Simulation summary

## VSeTe, sheet
MACE-MPA-0 (machine-learned potential) results
formation energy from the elements: -0.5 eV per atom

## hexagonal YGdTe₂ (P-6m2), (11-20) plane strained biaxially by +2.4%
SevenNet-l3i5 (machine-learned potential) results
atomic volume: 31 A^3/atom

## hexagonal SnCo₄P (P-6m2)
DFT (PBE) results
magnetization M: 0.2 μB/atom

## tetragonal Ge₂CO₂ (I-4m2)
MACE-MPA-0+D3(BJ) (machine-learned potential) results
single-crystal elastic constant C44: 50.93 GPa
VRH Poisson's ratio: 0.254